Simulation summary

InGaZnO$_{4}$ with an amorphous structure, O atom (bonded to 2 In, 1 Ga and 1 Zn at 1.89 to 2.36 Å), undefected host, quenched structure no. 1; r²SCAN with semicore states (remark: such values missed their lab check; a learned potential made the glass); quadrupole coupling C_Q of ¹⁷O 1.55 MHz
amorphous indium gallium zinc oxide with an atomic ratio of In:Ga:Zn = 2:2:1, O atom (bonded to 2 In and 1 Ga; 3.04 Å from the defect) at interstitial H (charge +1; as a hydroxyl; nearest metals Ga at 2.5 Å, Zn at 2.6 Å, In at 2.8 Å, In at 2.8 Å and In at 3.0 Å); LAK on r²SCAN geometries (remark: such values missed their lab check; a learned potential made the glass); quadrupole coupling C_Q of ¹⁷O 5.27 MHz
amorphous Ga-Zn oxide (Ga:Zn = 1:2), O atom (bonded to 1 Ga and 3 Zn at 1.84 to 2.09 Å), defect-free, quenched sample 1; LAK on r²SCAN geometries (remark: such values missed their lab check; a learned potential made the glass; the sign means little, as η is near 1); quadrupole coupling C_Q of ¹⁷O -2.57 MHz
a-InZnO (In:Zn = 1:1), O atom (bonded to 3 In and 1 Zn; 2.99 Å from the defect) at an O vacancy holding one H (charge +1; as H on metal; the missing O was bonded to 2 In and 1 Zn; nearest metals In at 2.0 Å, Zn at 2.1 Å, In at 2.2 Å, In at 3.1 Å and Zn at 3.7 Å); HSE06 on r²SCAN geometries (remark: such values missed their lab check; a learned potential made the glass); quadrupole coupling C_Q of ¹⁷O 2.12 MHz